DFT results

Calculations on CH$_3$CH$_2$CH$_2$* → CH$_3$CH$_2$CH* + H* on Ru(10-11) with rev-vdW-DF2 (remark: not checked against measurements) yield a reaction energy (each species adsorbed separately) of -0.48 eV.
With optB88-vdW//rev-vdW-DF2, we obtain for the reaction H2* + F* → HF* + H* on Mo(110) precovered with 8.0 O per nm² (lateral cell area: 1.12 nm²) (remark: not checked against measurements) a reaction energy (each species adsorbed separately) of 0.47 eV.
Calculations on the reaction O-[C4H12NSi]* + MoCp2H2 → O-MoH(C5H5)2* + [C4H12NSi]H (MoCp2H2 = bis(cyclopentadienyl)dihydridomolybdenum) at a full inhibitor layer of bis(dimethylamino)dimethylsilane (bound by SiMe2(NMe2)2 + H* → SiC4H12N* + C2H7N; 2.1 per nm²), less one molecule per cell, on a-SiO$_2$ with an OH site density of 4.1 sites/nm² (slab cell with a surface area of 1.45 nm²) with r2SCAN+rVV10 (remark: not checked against measurements; one patch of a glass that a learned potential made; the reference layer relaxed to a lower form; the slab has a lower form) yield a reaction energy (from the separated reactants to the adsorbed products) of 0.79 eV and a reaction energy (from the separated reactants to the separated products) of 1.41 eV.
With optB88-vdW//rev-vdW-DF2, we obtain for CH$_2$C(OH)CHCO* → CH$_2$C(O)CHCO* + H* on Rh(111) (remark: not checked against measurements) a reaction energy (each species adsorbed separately) of -0.20 eV.